Calculated properties

crystal  space group  theory  remark  result  lab value
hexagonal chromium monosulfide  P6_3/mmc  r2SCAN  -  maximum local moment m_max 3.34 μ_B; magnetization 0.00 T; unsigned degree of spin polarisation at E_F 0.00 %; energy change from FM to the most stable non-FM ordering -85 meV per magnetic atom  CrS (monoclinic, C2/c): ordered moment 3.4 μB (for Cr, neutron diffraction)
FeSc2AlO6  P-6m2  HSE06  -  maximum local moment m_max 3.83 μ_B; magnetization 0.00 T; energy change from FM to the most stable non-FM ordering -229 meV per magnetic atom  -
tetragonal Ba3Fe2Ge2N6Ti2Zr  P4/nmm  PBEsol  the magnetic order is undecided  maximum local moment m_max 1.38 μ_B; magnetization 0.12 T; unsigned degree of spin polarisation at E_F 59 %; energy change from FM to the most stable non-FM ordering -1 meV per magnetic atom  -
Fe2UO6  P-31m  r2SCAN  -  maximum local moment m_max 3.85 μ_B; magnetization 0.00 T; energy change from FM to the most stable non-FM ordering -23 meV per magnetic atom  -
monoclinic BaNS4V3  C2/m  r2SCAN  -  maximum local moment m_max 1.55 μ_B; magnetization 0.00 T; unsigned degree of spin polarisation at E_F 0.00 %; energy change from FM to the most stable non-FM ordering -29 meV per magnetic atom  -
orthorhombic As3Co2Nb  Pnma  r2SCAN+rVV10  -  maximum local moment m_max 0.72 μ_B; magnetization 0.00 T; unsigned degree of spin polarisation at E_F 0.00 %; energy change from FM to the most stable non-FM ordering -6 meV per magnetic atom  -
monoclinic Cu2O3Ru  C2/m  r2SCAN  -  maximum local moment m_max 0.91 μ_B; magnetization 0.34 T; unsigned degree of spin polarisation at E_F 100 %; energy change from FM to the most stable non-FM ordering 7 meV per magnetic atom  -
Cu3HgMnSbO6  C2  r2SCANh  -  maximum local moment m_max 4.28 μ_B; magnetization 0.00 T; energy change from FM to the most stable non-FM ordering -1 meV per magnetic atom  -
monoclinic FeO6Sc2Y  Pc  r2SCAN+U  -  maximum local moment m_max 3.90 μ_B; magnetization 0.00 T; energy change from FM to the most stable non-FM ordering -178 meV per magnetic atom  -
orthorhombic O2SrY  Pca2_1  r2SCAN  the magnetic order is undecided  maximum local moment m_max 0.01 μ_B; magnetization 0.01 T; unsigned degree of spin polarisation at E_F 13 %  -
monoclinic molybdenum(V) oxide  C2/c  r2SCAN+U  -  maximum local moment m_max 1.52 μ_B; magnetization 0.00 T; energy change from FM to the most stable non-FM ordering -4.3 meV per magnetic atom  -
trigonal Ba2Ni3  P-3m1  r2SCAN  the magnetic order is undecided  maximum local moment m_max 0.35 μ_B; magnetization 0.04 T; unsigned degree of spin polarisation at E_F 42 %; energy change from FM to the most stable non-FM ordering 0.0 meV per magnetic atom  -